lithium niobite (LiNbO2) | r2SCAN | cell length a 2.903 Å | unit cell dimension c 10.41 Å; vs experimental value: a = 2.906, c = 10.447 Å (hexagonal, X-ray powder diffraction)